DFT results

Calculations on Ga3Al5N8 (space group Cm) with GGA-PBE yield a theoretical electronic band gap of 3.38 eV.
Calculations on Rb5NaSe3 (space group P-62m) with PET-OMAD-S (machine-learned potential) yield an average volume per atom of 40.1 Å3/atom.